crystal; space group; case; functional; remark; result
KLaTe2; R-3m; La vacancy; r2SCAN+rVV10 with HSE06 band edges; further charges may be stable; emission FWHM at 300 K for electron capture in charge state -2 0.32 eV
double perovskite WFeCa2O6; -; neutral V_{Ca}, Ca-rich; r2SCAN+U; -; ΔEf 5.56 eV
AlInZn2La; I-4m2; (001)-oriented surface, top layer half a plane of Zn, then InAl; r2SCAN; -; electron work function 4.50 eV
La3Ir0.75Nb0.25O7; Cmcm; random solid solution; r2SCAN; -; "mixing enthalpy -1.9 meV per atom; enthalpic interaction parameter -0.112 eV per shared site; spin magnetisation per atom 0.00 μB/atom; ρ_calc 7.15 g/cm^3; relative volume deviation from Vegard's law 0.5 %"
CuPt-ordered In0.5Ga0.5P; -; (11-20)-oriented surface, top layer InGaP2, then InGaP2, from the bulk band edges; HSE06; -; conduction band minimum below the vacuum level 4.00 eV
EuC2; I4/mmm; (101) surface, ending in half a plane of C over half a plane of C and Eu; r2SCAN; -; isotropic part of the surface stress tensor (positive for tension) -0.7 N/m
tilasite (CaMgAsO4F); -; V_{As}; r2SCAN with HSE06 band edges; -; "acceptor ionization energy (0/−1) 3.60 eV; trap depth Ec − Et (0/−1) 2.72 eV; trap level Et − Ev (−1/−2) 4.07 eV; trap depth Ec − Et (−1/−2) 2.25 eV; trap level Et − Ev (−2/−3) 4.27 eV; trap depth Ec − Et (−2/−3) 2.05 eV"
Al2O3; Pbcn; H_{i}, in the growth that favours it most; r2SCAN with HSE06 band edges; -; defect formation energy at mid-gap 2.38 eV
Ta3Ni2Si; Fd-3m; (111) surface, ending in 3 Ni over 3 Ta; r2SCAN; -; electron work function 4.59 eV
ordered In0.125Ga0.875N; Cm; (001)-oriented surface, top layer InGaN2, then Ga2N2, from the bulk band edges; HSE06; -; ionization potential (IP) 5.72 eV
Sb0.5Ga1.5O3; C2/m; random solid solution; r2SCAN; The cell didn't keep the structure that is given, since its atoms moved up to 1.4 Å from their sites, so its values are those of a distorted form; formation energy -1.78 eV per atom
Ga2BaSb2; Pnma; (201)-oriented surface, top layer Sb, then Ba and Ga; r2SCAN+rVV10; -; isotropic part of the surface stress tensor (positive for tension) 0.9 N/m
ordered Hf0.5Zr0.5O2; Pc; Y_{Hf}–W_{Hf} pair, an ordered alloy; HSE06; "some electrons of W_Hf–Y_Hf(-5) may be the host's own; W_Hf–Y_Hf(-5) may not be converged; some electrons of W_Hf(-4) may be the host's own"; pairing energy ((W_{Hf}–Y_{Hf})⁻⁵ formed from W_{Hf}⁻⁴ + Y_{Hf}⁻¹, isolated defects minus complex) -0.30 eV
Tm2OS2; P21/c; (100)-oriented surface, top layer S, then Tm; r2SCAN; -; surface formation energy 0.95 J/m²
RhMgLa; Pnma; (100)-oriented surface, top layer Mg, then La; r2SCAN; -; isotropic part of the surface stress tensor (positive for tension) 1.6 N/m
calcite-type InBO3; R-3c; V_{In}; r2SCAN with HSE06 band edges; further charges may be stable; "zero-phonon line (ZPL) for electron capture at q = -2 2.02 eV; relaxation energy for electron capture in charge state -2 1.31 eV; mean energy of the phonons coupled to electron capture by a center of charge -2 91 meV; lower-bound Huang-Rhys factor for capture of an electron by the defect with charge -2 14.4; classical barrier for nonradiative electron capture in the -2 charge state 0.10 eV"